Simulation summary

rhombohedral Ge2Te3 (R-3m); r²SCAN+rVV10; average DOS within approximately ±0.2 eV of the Fermi level 0.528 states/eV per atom
orthorhombic PdFeMn2 (Pmm2), at 4 GPa; r²SCAN+rVV10 (remark: doubtful: the cells may be in different spin or electronic states, so their differences needn't come from the stated change); average DOS within approximately ±0.2 eV of the Fermi level 0.604 states/eV per atom; avg. Fermi velocity v_F 3.701 10⁵ m/s